With PBE, we obtain for VO2 (P42/mnm) (on the lattice of NbO2) a mean density of states in a window of roughly ±0.2 eV centred on E<sub>F</sub> of 0.627 states/eV per atom, a spin polarisation in the vicinity of the Fermi level of 99.12 % and a max. atomic spin moment m<sub>s</sub> of 1.091 μB. With PBE, we obtain for Co2 Ni1 Pt1 Si4 (Pm) a mean density of states in a window of roughly ±0.2 eV centred on E<sub>F</sub> of 0.271 states/eV per atom. With optB86b-vdW, we obtain for Al1 O3 V1 (R-3) (remark: doubtful: the average over energy may be far from the value at the Fermi level itself, and can even change the other way) a mean density of states in a window of roughly ±0.2 eV centred on E<sub>F</sub> of 0.535 states/eV per atom. Calculations on Mo4S3 (R-3m) with r2SCAN+rVV10 yield a mean density of states in a window of roughly ±0.2 eV centred on E<sub>F</sub> of 0.660 states/eV per atom. With WC, we obtain for Al3 Cu1 Nb2 Ru4 (Amm2) a mean density of states in a window of roughly ±0.2 eV centred on E<sub>F</sub> of 0.542 states/eV per atom. With LDA, we obtain for KYTiTaO6 (P4mm) a mean density of states in a window of roughly ±0.2 eV centred on E<sub>F</sub> of 0.274 states/eV per atom. With r2SCAN, we obtain for Cr2 O6 Pb1 Si1 (P4mm) (at the lattice parameters of PbCr<sub>2</sub>GeO<sub>6</sub>) a mean density of states in a window of roughly ±0.2 eV centred on E<sub>F</sub> of 0.335 states/eV per atom, a spin polarisation in the vicinity of the Fermi level of 100 % and a max. atomic spin moment m<sub>s</sub> of 2.390 μB. With revTPSS, we obtain for Pb1 Pd1 Pt1 Sb1 (P3m1) a mean density of states in a window of roughly ±0.2 eV centred on E<sub>F</sub> of 0.448 states/eV per atom and a mean magnitude of the group velocity on the Fermi surface of 7.626 10⁵ m/s.